Calculated properties

compound	space group	method	calculated band gap [eV]
tetragonal Ca3 Ga2	P42/mnm, #136	r²SCAN	0.00
monoclinic C9 N10 Ta17	C2/m, #12	r²SCAN	0.00